Within r2SCAN meta-GGA, an O atom (bonded to 1 In, 1 Ga and 1 Zn; 1.94 Å from the defect) at interstitial H (charge -1; as a hydroxyl; nearest metals Ga at 2.4 Å, In at 2.8 Å, In at 2.8 Å, Ga at 2.9 Å and Zn at 2.9 Å) in amorphous InGaZnO4 with a low mass density of 5.53 g cm⁻³ (remark: such values missed their lab check; a learned potential made the glass; it may ionize in a larger cell; metals trap two of the electrons, and in HSE06 such forms are almost never as stable as charge +1; includes a lasting rearrangement of the glass) is found to have a quadrupole coupling C_Q of ¹⁷O of 4.82 MHz and a field-gradient asymmetry η of 0.21.